We ran hybrid DFT (HSE06) on Al4CO4 [Cmc21] (temperature: 300) and found that its phonon thermal conductivity along c at room temperature from Boltzmann transport calculations with the HSE06 hybrid functional is 47.16 W/m-K.
When Y10In3Bi3 [P-62m] is calculated with r2SCAN+rVV10, from the optical spectrum, the plasma frequency of the conduction electrons is 1.44 eV.